DFT results

Calculations on the (11-20) surface of TiNbCN (space group R3m) (4.6 Å film) with DFT-r2SCAN yield a vacuum work function of 3.72 eV.
With DFT-PBE, we obtain for a (11-20) slab of PdAu intermetallic (approximately 7 Å thick, {110} in cubic notation, with nickel replacing the outermost palladium) a vacuum work function of 4.94 eV.